{"formula": "BiScSe3", "sg": "Pnma, #62", "xc": "r2SCAN+rVV10", "energy of formation [eV/atom]": -1.19}
{"formula": "Hf2Zn(110) surface", "sg": "I4/mmm, #139", "xc": "r2SCAN+rVV10", "work function [eV]": 4.37}
{"formula": "Gd3CuO6", "sg": "P-1, #2", "case": "temperature: 300", "xc": "r2SCAN+U", "remark": "without scattering by spins", "lattice thermal conductivity in its best direction at 300 K by the Boltzmann equation in r2SCAN+U [W/(m K)]": 3.68, "mean lattice thermal conductivity with one isotope of each element at 300 K by the Boltzmann equation in r2SCAN+U [W/(m K)]": 3.37, "lattice thermal conductivity along a at 300 K by the Boltzmann equation in r2SCAN+U [W/(m K)]": 3.59, "lattice thermal conductivity along b at 300 K by the Boltzmann equation in r2SCAN+U [W/(m K)]": 3.56, "lattice thermal conductivity along c at 300 K by the Boltzmann equation in r2SCAN+U [W/(m K)]": 2.99}
{"formula": "Ca5As3", "sg": "P63/mcm, #193", "xc": "r2SCAN+rVV10", "remark": "the magnetic order is undecided", "net moment [μB/atom]": 0.12}
{"formula": "CsGdS4", "sg": "P4/nbm", "case": "temperature: 300", "xc": "Boltzmann equation in the hybrid HSE06", "mean width of the phonons, as a share of their frequency, at 300 K by the Boltzmann equation in HSE06 [%]": 1.80, "share of the lattice thermal conductivity that is tunnelling between modes at 300 K by the Boltzmann equation in HSE06 [%]": 5.00}
{"formula": "HoMgIn", "sg": "P-62m, #189", "xc": "DFT-r2SCAN", "remark": "4f levels left out", "theoretical band gap [eV]": 0.00}
{"formula": "CsTlSiS3", "sg": "C2/m, #12", "xc": "G0W0 with spin-orbit coupling", "theoretical band gap [eV]": 4.28}
{"formula": "SrCrO(BO3)", "sg": "Pnma", "xc": "Meep, on r2SCAN+U with the gap of HSE06", "wire-grid extinction ratio at 193 nm [dB]": 8.2, "wire-grid transmittance at 193 nm [%]": 59}